## boron nitride (BN) (No. 216), Cl_i, in the q = +1 charge state
PBEsol results
remark: from a small supercell, whose images affect the defect strongly; rough, as an atom is too loosely held to be harmonic; rough, as its distortion may be an artifact of one k-point
Cl–B stretching force constant for the nearest B atom: 41.1 eV/Å²
Cl–N stretching force constant for the nearest N atom: 18.5 eV/Å²
bond-stretching force constant between chlorine and its 2nd closest nitrogen atom: 13.9 eV/Å²